First-principles data

An O atom (bonded to 3 Ga at 1.83 to 1.88 Å) in amorphous In-Ga oxide (In:Ga = 1:2) (defect-free, quenched sample 5) was studied in r2SCAN (remark: such values missed their lab check; a learned potential made the glass), where its ¹⁷O quadrupole coupling constant (C_Q) equals 5.35 MHz and its EFG asymmetry parameter η equals 0.29. Within ωB97X-D3(BJ), the gas-phase insertion Ru(CH3)Cp(CO)2 + SiCl2 → Ru(SiCl2CH3)Cp(CO)2 is found to have a reaction entropy change ΔS at 298 K and a pressure of 1 bar of -188.6 J/(mol K) and a ΔZPE of reaction of 7.6 kJ/mol. Within r²SCAN+rVV10, the band of the La-O stretch of O bonded to Hf and La (mixed with the skeletal bend at Hf bonded to three N and O; 2 modes per cell) at the reacting site after the step La-O-H* + Hf(NMe2)4 → La-O-Hf(NMe2)3* + HNMe2 (earlier: LaCp3 binds at O-H and loses Cp as CpH, then H2O replaces the grafted group's Cp with OH, releasing CpH (twice)) on α-cristobalite SiO2(101) with a single-silanol density of 4.9 nm⁻² (1.6 nm² cell) (remark: such values missed their lab check in r2SCAN+rVV10; other bonds also changed, which the equation doesn't show; the product may have lower forms; less sure, as it couples to atoms that were held) is found to have a harmonic wavenumber of the lowest mode in the band of 431 cm^-1 and a highest harmonic frequency in the band of 437 cm^-1. Within r²SCAN+rVV10, an unsupported 6-cation-layer ZrO2 (101) slab cleaved from the tetragonal P42/nmc phase (indexed on a 3.6 × 3.6 × 5.2 Å cell, bare, doped with 1 Al for Zr and 1 F for O per 45 Å² cell, dopants in the second cation layer) (remark: not checked against measurements) is found to have a solution energy per Al, taking up corundum and HF and giving off monoclinic ZrO2 and H2O of -0.048 eV per Al and a doping-induced change in the vacuum level difference (dopant-side surface minus opposite surface) of -0.04 eV. Al substituting for Co at the B20 CoSi(001)/O-terminated α-quartz SiO2(0001) coincidence interface (substituting on the most compressed Co site, one solute atom per 1.54 nm², matched at 8:7 surface cells, rotated by 0°, SiO2 strained by 2.9% and 1.8%) was studied in r2SCAN (remark: not checked against measurements; an idealized interface, with no sites tried inside the SiO2; the partner has distorted; r2SCAN probably overstates its magnetism; the host has moments that may be an artifact; the interface was relaxed in a higher electronic state), where its bulk-to-segregation-site energy difference for the solute, substitutional in bulk CoSi as reference (negative = exothermic segregation) equals 0.40 eV. SiH3CH3* dissociation to SiH2CH3* + H* on the Ni/Si termination of NiSi(111), Cp-precovered at 1.9 nm⁻² (1.54 nm² cell) was studied in RPBE//rev-vdW-DF2, where its reverse E_a relative to isolated adsorbed products equals 1.48 eV. Within r²SCAN on r²SCAN+rVV10 geometries, the adsorbed product of the step O-H* + TiF4 → O-TiF3* + HF on hydroxylated anatase TiO2(001) surface (4.7 terminal OH/nm²) (coverage 0.78 per nm²) (remark: the real surface's full reconstruction is left out; the product may have lower forms) is found to have a change in vacuum level on adsorption (after minus before) of 0.70 eV. a Si dangling bond (backed by three N) near the interface of Si3N4 on GaN(1-100) (4.5 Å into the amorphous Si3N4 from interface 1) was studied in HSE06 (remark: one site in one model; a metastable level; this method missed its lab check), where its vertical trap level above E_V of GaN, charge state -1 → 0 equals 2.09 eV, its energy gained by relaxing the defect in charge state 0 from the geometry of charge state -1 equals 1.12 eV and its mass-weighted displacement ΔQ between charge states 0 and -1 equals 1.9 amu^½ Å. the reaction RhCl(CO)2* → Rh(CO)2* + Cl* on Rh(111) precovered with 15.9 Zn per nm² (1.01 nm² cell) was studied in rev-vdW-DF2 (remark: this method missed its lab check on clean surfaces' barriers; it may split as it lands), where its forward barrier E_a,fwd, referenced to the adsorbed reactant equals 0.06 eV. CH3O on CH2CHCH2/Ru(0001) at a precoverage of 2.9 CH2CHCH2/nm² (1.02 nm² cell) was studied in rev-vdW-DF2, where its sum of net atomic Bader charges over the adsorbate equals -0.52 e, its change in work function due to adsorption equals -0.25 eV and its largest harmonic frequency of the adsorbed species equals 2966 cm^-1. the gas-phase reaction of tetracarbonyl(cyclopentadienyl)tantalum with HCOOH to form Ta(HCOO)(CO)4 and cyclopentadiene was studied in r²SCAN-D4//ωB97X-D3(BJ) (remark: the same calculation in ωB97M-V missed its lab check on transition metals' reaction enthalpies), where its 298 K reaction enthalpy equals 70.3 kJ/mol. monolayer Al2SSe2 in the α-In2Se3 structure with atomic sequence S–Al–Se–Al–Se from bottom to top (the polar form is the one with its fourfold metal below, in a form with sixfold metals and the middle anion off-centre, on its own relaxed lattice) was studied in LDA (remark: not checked against measurements), where its total energy minus that of the polar structure equals -34.08 meV per 5-atom cell. a 2-atom Zn cluster on monolayer 1T-PtSe2 (lowest flat-lying form) was studied in r²SCAN+rVV10, where its minimum Zn-Zn interatomic distance in the cluster equals 2.54 angstrom, its nearest-neighbor distance to a surface Se atom equals 2.72 angstrom, its sum of the Bader charges of the cluster atoms equals 0.53 e, its net spin magnetisation of the cluster by Hirshfeld partitioning equals 0.0 Bohr magnetons and its cluster–substrate binding energy excluding the relaxation of the detached cluster (positive = bound) equals 0.96 eV. Within rev-vdW-DF2, an ordered monolayer of the thiol C4H10S (R-SH → RS* + ½ H2, R = butyl) on bare Pd(111) (4.36 molecules per nm², 2 per cell) (remark: this kind of calculation missed its lab check; r2SCAN+rVV10's magnetism here may be an artefact) is found to have a monolayer height, measured from the uncoated surface's highest atom to the molecules' highest atom with H omitted of 5.6 angstrom. a single Rh adatom on TiN(111), with a full layer of O in the places of the next N, and H on one O in three was studied in r²SCAN+rVV10 (remark: a lower site may have been missed; the adatom is metastable, as it's lower once it enters or rearranges the surface; it has partly or wholly broken a bond of the surface; an idealized termination), where its d_min(adatom–H) at the lowest-energy adsorption site equals 1.55 angstrom, its adsorption height at the most stable site, measured from the clean surface's topmost atom equals 0.10 angstrom, its Bader charge at the lowest-energy site equals 0.45 e and its Hirshfeld spin moment (absolute value) of the adsorbed atom at its global-minimum adsorption site equals 0.00 Bohr magnetons. Ba on Hf's site next to Ta on Hf's site in monoclinic HfO2 (space group P21/c) (charge -2, spin 1/2, about C1 symmetry) was studied in HSE06, where its sum of Ba atomic spin populations equals 0.00 electrons, its sum of Hf atomic spin populations equals 0.08 electrons, its sum of O atomic spin populations equals 0.25 electrons and its sum of Ta atomic spin populations equals 0.67 electrons. Within r²SCAN with HSE06 band edges, interstitial Ar in HfZrO4 (space group P-1) (an ordered alloy, in the growth that favours it most, with chemical potentials relative to the elements of 0 eV for Ar) (remark: a lower state may be missing; not checked against measurements) is found to have an energy of formation for net charge +2 with the electron chemical potential at the VBM of 3.38 eV, an energy of formation for net charge +1 with the electron chemical potential at the VBM of 5.21 eV, an energy of formation for net charge 0 with the electron chemical potential at the VBM of 6.54 eV and a formation energy (E_F = E_g/2) of 6.54 eV. An O atom (bonded to 1 In and 3 Zn; 3.20 Å from the defect) at an O vacancy (charge 0; the missing O was bonded to 1 In and 3 Zn; nearest metals Zn at 1.6 Å, Zn at 2.1 Å, Zn at 2.3 Å, In at 2.6 Å and Zn at 3.3 Å) in amorphous In-Zn oxide (In:Zn = 1:5) was studied in r2SCAN (remark: such values missed their lab check; a learned potential made the glass), where its ¹⁷O quadrupole coupling constant (C_Q) equals 1.98 MHz and its EFG asymmetry parameter η equals 0.62. An ordered monolayer of the thiol C4H10S (R-SH → RS* + ½ H2, R = butyl) on clean β-Mo2N-structure W2N(001), tetragonal phase was studied in rev-vdW-DF2 (remark: this kind of calculation missed its lab check), where its surface coverage giving the lowest energy per molecule, out of 3.64 and 5.46 equals 5.46 molecules/nm². An O atom (bonded to 2 In and 2 Ga; 3.52 Å from the defect) at an O vacancy holding one H (charge -1; as H on metal; the missing O was bonded to 2 In, 1 Ga and 1 Zn; nearest metals Zn at 1.9 Å, In at 2.3 Å, In at 2.3 Å, Ga at 2.5 Å and In at 3.4 Å) in In-Ga-Zn oxide (amorphous, 1:2:1 metal atomic ratio) was studied in HSE06 on r²SCAN geometries (remark: such values missed their lab check; a learned potential made the glass; it may ionize in a larger cell; metals trap two of the electrons, and in HSE06 such forms are almost never as stable as charge +1), where its ¹⁷O quadrupole coupling constant (C_Q) equals 2.36 MHz. Within LDA, Sr and Zr co-doped wurtzite AlN (12.5% and 12.5% of cation sites, respectively) (stress-free, one quasi-random Al36Sr6Zr6N48 cell, uniform polarization reversal through the layered hexagonal structure) (remark: not checked against measurements) is found to have a ferroelectric switching energy barrier of 167.4 meV per formula unit, a ΔE between final and initial polarization states, E_final − E_initial, with dopants kept on their original sites of -15.2 meV per formula unit and a spontaneous polarisation along c, taken as half the switched charge of 118.5 μC cm⁻². Within HSE06, a vanadium-for-zirconium substitution in monoclinic zirconia (space group P2_1/c) (charge 0, spin 1/2, about C1 symmetry, nucleus: O with 1 V at 1.76 Å and 2 Zr at 2.27 to 2.28 Å, 1.76 Å from the atom with the most spin) is found to have a p contribution to the site's PAW-sphere spin magnetisation of -0.046 electrons. Within harmonic transition-state theory on rev-vdW-DF2, the surface reaction COOH_ads → CO_ads + OH_ads on NiAl(100), Al termination (remark: this method missed its lab check on barriers) is found to have a log10 of the forward rate constant in s⁻¹ at 200 °C of 6.9, a log10 of the forward rate constant in s⁻¹ at 300 °C of 8.0, a log10 of the forward rate constant in s⁻¹ at 400 °C of 8.8 and a log10 k_b (s⁻¹ per site, unit coverages) at 300 °C of -3.9. the reaction Ti(N(CH3)2)4* + H* → Ti(N(CH3)2)3* + HN(CH3)2* on Si-terminated C54-TiSi2(111) precovered with 13.2 H per nm² (1.82 nm² cell) was studied in rev-vdW-DF2 (remark: this method missed its lab check on clean surfaces' barriers; the layer has a lower arrangement that the search missed; the surface itself rearranges; the layer rearranges into a lower form than its reference; the search may have missed a lower arrangement of the layer; may include a further rebuilding of the surface; the clean surface was searched harder than the layer; the clean surface's cell may differ in width; the clean surface's value is doubtful), where its coverage-induced shift of the transition-state energy from its clean-surface value, both relative to the gas phase equals 0.90 eV.